HRhS2 (space group Pmn2_1), under biaxial strain of +2% in the (010) plane by rVV10 -> computed band gap 0.33 eV